Crystal & Case & Method & Remark & G(reactant complex) − G(separated reactants) at 25 °C [kJ/mol] & ΔG‡(TS1) vs. separated reactants (Ti–F formation + H transfer, 25 °C) [kJ/mol] & Free energy of intermediate 1 (bond not yet cleaved, new ligand other than water bound to the metal) at 25 °C with respect to the separated reactants [kJ/mol] & Gibbs energy change from the separated reactants to transition state 2 (formation of the Ti–F bond accompanied by hydrogen transfer) at 25 °C [kJ/mol] & G_rel of intermediate 2 after coordination of a new non-water ligand to the metal and before bond cleavage (25 °C, reference: separated reactants) [kJ/mol] \\
\hline
HF2⁻-induced splitting of TiF3-OTi(OH)3 (TiO2 model cluster) at its Ti–O bond under aqueous conditions & 3 extra explicit H2O, [etchant] = 1 M, incoming ligand coordinates to the metal first & ωB97M-V/C-PCM//B3LYP-D4 & this method missed its lab check; includes the metal's uptake of water; the metal may hold too few waters; forms with a further bridge, which can be much lower, were left out & -60.1 & -43.2 & -96.0 & -58.9 & -114.6 \\